a-SiO2 (4.1 OH/nm²) bearing O-MoO2Br* from O-H* + MoO2Br2 → O-MoO2Br* + HBr, reaction MoO2Br* + H2 → MoHOBr(OH)*, 1.45 nm² cell
functional: r²SCAN+rVV10
remark: not checked against measurements; one patch of a glass that a learned potential made; the slab has a lower form
reaction energy (from the separated reactants to the adsorbed products): -0.04 eV

gas-phase reaction Ge(NEt2)4 → Ge(NHEt)(NEt2)3 + C2H4
functional: transition-state theory on ωB97M-V//PBE0-D3(BJ)
remark: not checked against measurements
log10 of the high-pressure rate constant in s⁻¹ (200 °C): -16.9
log10 of the high-pressure rate constant in s⁻¹ (300 °C): -11.6
log10 of the high-pressure rate constant in s⁻¹ (400 °C): -7.9

production of SiH3⁻ plus Co(CO) by dissociative attachment of a free electron to vapor-phase Co(SiH3)(CO)
functional: B2GP-PLYP-D3(BJ)//ωB97X-D3(BJ)
remark: not checked against measurements
thermochemical threshold energy at 0 K: 1.67 eV

AlCl3 adsorbed on bare β-Ga2O3(010), coverage 0.73 per nm², intact
functional: HSE06-D3//r²SCAN+rVV10
remark: not checked against measurements; counts from the monomer, though the vapour can be largely dimers; the surface is metastable, as it has a lower form; at best metastable, as a reacted form is lower in r2SCAN+rVV10
adsorption energy (negative if bound): -3.73 eV

the gas-phase dissociation CF3NF2 → CF3 + NF2, parent molecule: pentafluoromethylamine
functional: r²SCAN-D4//ωB97X-D3(BJ)
remark: not checked against measurements
bond dissociation energy at 0 K: 2.35 eV

hydroxylated (-111) face of monoclinic-phase HfO2 bearing 2.3 terminal and 2.3 bridging OH groups per square nanometer, surface Hf atom (bonded to 6 O, and to Cl of the adsorbate; 1.6 Å below the adsorbate-free surface's top heavy atom; one of 2 alike) beside the adsorbed product of the step O-H* + TaCl5 → O-TaCl4* + HCl, coverage 0.76 per nm²
functional: r²SCAN on r²SCAN+rVV10 geometries
remark: the product may have lower forms
Bader charge of Hf (ground state): 2.63 e
Bader charge of Hf (with the core hole, counting its charge): 2.76 e

the gas-phase dissociative electron attachment e⁻ + ZnF(OH) → Zn(OH) + F⁻
functional: ωB97M-V//ωB97X-D3(BJ)
remark: not checked against measurements
thermochemical threshold energy at 0 K: 1.92 eV

amorphous In-Ga-Zn-O (In:Ga:Zn = 5:1:6), O atom (bonded to 2 In, 1 Ga and 1 Zn; 3.99 Å from the defect) at interstitial H (charge -1; as H on metal; nearest metals In at 2.1 Å, In at 2.2 Å, In at 2.2 Å, In at 2.9 Å and Zn at 2.9 Å)
functional: DFT-r2SCAN
remark: not checked against measurements; a learned potential made the glass; usually not the lowest form at this charge; without the cell's charged background, about 0.2 eV higher per unit of positive charge; with the core hole its sign may differ
initial-state O 1s binding-energy shift (relative to its element's mean in the defect-free film): -0.01 eV
initial-state O 1s binding-energy shift (relative to the same atom without the defect): -0.10 eV

interstitial H near the interface of orthorhombic Hf0.5Zr0.5O2(100) on amorphous SiO2, 0.9 Å into the amorphous SiO2 from interface 1, bonded to 1 O at charge +1, bonded to 1 Si at charge -1
functional: DFT-HSE06
remark: one site in one model; this method missed its lab check; includes rebonding
mass-weighted displacement ΔQ between the charge states (+1/-1): 9.7 amu^½ Å

amorphous indium gallium oxide (In:Ga = 1:5 in atomic ratio) with interstitial hydrogen, 180-atom sample no. 7
functional: r²SCAN + transition-state theory
remark: a learned potential made the glass; the activation energy is too high, to judge by measurements
log10 of the defect's diffusivity in cm²/s (charge +1, at 100 °C): -17.5
log10 of the defect's diffusivity in cm²/s (charge +1, at 200 °C): -14.1
log10 of the defect's diffusivity in cm²/s (charge +1, at 300 °C): -11.9
log10 of the defect's diffusivity in cm²/s (charge +1, at 400 °C): -10.4

wurtzite-structure BeO with 16.7% of its cation sites occupied by Mg, stress-free, one quasi-random Be40Mg8O48 cell, single domain
functional: r²SCAN+rVV10
remark: not checked against measurements
piezoelectric constant d33: 3.9 pm/V
piezoelectric constant d31: -1.7 pm/V
piezoelectric constant d15: -1.4 pm/V
piezoelectric constant d33,f of a clamped film (along c): 2.82 pm/V

an isolated pair of neutral P and Ir atoms, lowest electronic state found
functional: scalar-relativistic r²SCAN
energy of the next electron configuration found above the lowest (0.3 Å apart): 0.88 eV
energy of the next electron configuration found above the lowest (0.35 Å apart): 0.48 eV
energy of the next electron configuration found above the lowest (0.6 Å apart): 0.05 eV
energy of the next electron configuration found above the lowest (0.7 Å apart): 0.11 eV
energy of the next electron configuration found above the lowest (0.8 Å apart): 0.85 eV
energy of the next electron configuration found above the lowest (1 Å apart): 0.19 eV

W (Im-3m), interstitial P, most stable site, P next to 6 W
functional: DFT-r2SCAN
vibrational energy ħω of P in the fixed host (lowest of three modes): 52 meV
vibrational energy ħω of P in the fixed host (middle of three modes): 52 meV
vibrational energy ħω of P in the fixed host (highest of three modes): 83 meV

heterogeneous reaction PtF6(gas) + 3 H2(gas) → Pt(solid) + 6 HF(gas)
functional: RPBE//rev-vdW-DF2
remark: this method missed its lab check, putting depositions too far uphill
electronic reaction energy: -8.58 eV
reaction free energy with each gas at 1 bar (200 °C): -9.70 eV
reaction free energy with each gas at 1 bar (300 °C): -10.02 eV
reaction free energy with each gas at 1 bar (400 °C): -10.33 eV

solid C14H36GeN8 (SMILES CN(C)C(=[N][Ge]([N]=C(N(C)C)N(C)C)([N](C)C)[N](C)C)N(C)C), molecular crystal, space group P21/c, 4 formula units per primitive cell
functional: r²SCAN+rVV10//rev-vdW-DF2
remark: the same calculation in rev-vdW-DF2 missed its lab check on differences between like compounds
static sublimation energy (no vibrations): 144.2 kJ/mol
sublimation enthalpy at 298 K (estimated as the static energy minus 2RT): 139.2 kJ/mol

OH adsorbate on a clean CoSi2(111) substrate ending in a Si/Co/Si trilayer, coverage 0.91 per nm², intact
functional: r²SCAN+rVV10
net Bader charge on the adsorbate: -0.77 e
work function change on adsorption: -0.30 eV
magnitude of the adsorbate's Hirshfeld spin moment: 0.00 μB

NbSi2 (P6222), randomly placed interstitial O atoms, 12.2 per 100 lattice sites
functional: DFT-PBEsol
shortest distance from O to the nearest O: 2.31 Å
shortest distance from O to the nearest Nb: 2.04 Å
shortest distance from O to the nearest Si: 1.66 Å
shortest distance from Nb to the nearest Nb: 2.93 Å
shortest distance from Nb to the nearest Si: 2.40 Å
shortest distance from Si to the nearest Si: 2.35 Å

initially bare Al(110), after adsorbing 6.7 F per nm², 0.90 nm² cell
functional: r²SCAN+rVV10
remark: a rebuilt layer, which a real surface needn't reach
number of broken back bonds in the cell: 6

rutile TiO2 with 2 B for Ti and 1 O vacancy in 12 formula units, lowest arrangement found, stress-free, space group P1, the ideal rutile cell's axes a ≤ b, single domain at 0 K and fixed strain
functional: r²SCAN+rVV10 with PBEsol's Born charges and ε∞
remark: this method missed its lab check; the rutile cell is partly reconstructed; the rutile cell can't hold a distortion that may lower it; the cell is polar, so this may be a frozen ferroelectric's response; undoped rutile TiO2 comes out much too soft
mean static permittivity: 70.5
static permittivity along a: 61.5
static permittivity along b: 74.2
static permittivity along c: 75.7

Ti substituting for Hf in a stack of amorphous HfO2 sandwiched between Ti3AlC(001) electrodes, 2.2 Å from the electrode's outer plane at interface 1, at a site bonded to 1 Al + 5 O, 7.2×10¹³ per cm²
functional: LAK
remark: one site in one model; includes a wider rearrangement of the stack; only its sign was checked against measurements
shift of the electron barrier (positive if the effective work function rises): 0.16 eV

gaseous tricarbonyl(methylcyclopentadienyl)manganese (Mn(MeCp)(CO)3), C atom (bonded to 3 H and C), isolated molecule
functional: RPBE ΔSCF on r²SCAN+rVV10 geometries
remark: its lab check passed, but lacked some of these elements
core-level C 1s binding energy (from the vacuum level, calibrated to one measured line): 291.11 eV
core-level C 1s binding-energy shift (relative to C bonded to 4 H in gaseous CH4): 0.27 eV

Ta-site Ru in amorphous Ta4N5, mean over sites
functional: DFT-r2SCAN
remark: a learned potential made the glass
Bader charge of Ru: 0.32 e
Bader volume of Ru: 15.8 Å³
magnetic moment of Ru: 0.0 μB
distance from Ru to its nearest atom: 2.04 Å

beta-Si3N4, complex of an O interstitial and O incorporated on the N sublattice, charge 0, Cs symmetry, atom: the defect's O with the longer distance to its nearest Si, with 2 Si as neighbours
functional: RPBE at r²SCAN's lattice
single-atom (Einstein) wavenumber (stiffest axis, with all other atoms held): 846 cm-1

6-cation-layer free-standing (110) slab of α-PbO2-structured TiO2 (Pbcn), indexed on a 4.5 × 5.5 × 4.9 Å cell, bare
functional: PBEsol on r²SCAN+rVV10 geometries
remark: not checked against measurements; these methods wrongly put other TiO2 phases below rutile
energy relative to the bulk rutile (P42/mnm) phase: 165.4 meV per cation
energy of the crystal that it was cut from relative to the bulk rutile (P42/mnm) phase: -23.0 meV per cation

cleavage of the Si–C bond in Si(OH)F2-CH3, a molecular model of low-k organosilicate glass, by the HF2⁻ ion in water, 3 further explicit waters, etchant at 1 mol/L, an alternative to the lowest path found, associative path
functional: r²SCAN-D4/SMD//B3LYP-D4
remark: this method missed its lab check
Gibbs energy barrier at 25 °C (largest rise from the reactants or any minimum reached first): 120.6 kJ/mol

Si-I, substitutional Mn
functional: DFT-HSE06
remark: this method missed its lab check on levels
zero phonon line (hole capture at charge -1): 0.69 eV
relaxation energy (hole capture at charge -1): 0.13 eV
mean phonon energy (hole capture at charge -1): 39 meV
lower bound on the Huang Rhys factor (hole capture at charge -1): 3.2
classical barrier to nonradiative capture (hole capture at charge -1): 0.63 eV
emission peak if radiative (hole capture at charge -1): 0.56 eV

monoclinic HfO2 (P21/c) alloyed with Gd and Nb at 3.12% and 3.12% of the metal sites, respectively, stress-free, one quasi-random Hf30GdNbO64 cell
functional: HSE06 on r²SCAN+rVV10 geometries
remark: not checked against measurements
energy relative to the polar Pca21 phase: -63.4 meV per formula unit

gas-phase dissociation TMDSO⁺ → CH3SiHOSiH(CH3)2 + CH3⁺, parent molecule: 1,1,3,3-tetramethyldisiloxane
functional: ωB97M-V//ωB97X-D3(BJ)
remark: not checked against measurements
dissociation energy at 0 K: 4.39 eV

amorphous In-Ga-Zn-O (In:Ga:Zn = 4:2:3), Ga atom (with a share of the trapped electrons; neighbours O at 1.91, 1.95, 1.95 and 2.03 Å; nearest metal Ga at 2.77 Å; 1.9 Å from the defect) at an O vacancy (charge 0; the missing O was bonded to 2 In and 2 Ga; nearest metals Ga at 1.5 Å, Ga at 1.9 Å, In at 2.4 Å, In at 2.5 Å and Zn at 3.5 Å)
functional: LAK ΔSCF on r²SCAN geometries
remark: not checked against measurements; a learned potential made the glass; it may ionize in a larger cell
core-level Ga 2p binding-energy shift (relative to its element's mean in the defect-free film): -0.36 eV

one Cl atom replacing one O atom in amorphous Ga-Zn oxide (Ga:Zn atomic ratio 1:1), at an O site originally bonded to Ga at 1.79 Å, Zn at 1.90 Å, Zn at 1.95 Å, Fermi level at the conduction band minimum, against ½Cl2 and ½O2
functional: DFT-r2SCAN
remark: a learned potential made the glass; not checked against measurements; one site in one model; the ion has left its site, so it's more like an interstitial near a neutral vacancy
formation energy (charge -1): 1.80 eV

gaseous Pt(CO)2(SMe2), name: dicarbonyl(dimethyl sulfide)platinum
functional: ωB97M-V//ωB97X-D3(BJ)
Pt 5d share of the orbital emptied by vertical ionization: 38 %
S 3p share of the orbital emptied by vertical ionization: 29 %
C 2p share of the orbital emptied by vertical ionization: 12 %
O 2p share of the orbital emptied by vertical ionization: 10 %
C 2s share of the orbital emptied by vertical ionization: 4 %
root-mean-square radius of the orbital emptied by vertical ionization: 2.1 Å

Ne–P pair (neutral atoms, isolated), lowest electronic state found, the interaction energy over the bare nuclei's repulsion
functional: scalar-relativistic r²SCAN
remark: not checked against measurements
screening function (0.35 Å apart): 0.162
screening function (0.4 Å apart): 0.133
screening function (0.45 Å apart): 0.113
screening function (0.5 Å apart): 0.0974
screening function (0.6 Å apart): 0.0725
screening function (0.7 Å apart): 0.0486